Simulation summary

Y3Zn2Si [P4/mmm]; SevenNet-0 (machine-learned potential); formation energy: -0.49 eV/atom
NiAs-type ScTe [P63/mmc], -2% uniaxial strain along [1-100]; PBEsol (remark: without LO-TO splitting); maximum zone-center phonon frequency (no LO-TO splitting): 233 cm⁻¹
Y3LuGaB3 (yttrium lutetium gallium boride) [Cm]; LAK; calculated Eg: 0.00 eV
GePW2 [P4mm]; PBEsol; Debye temperature (elastic): 457.7 K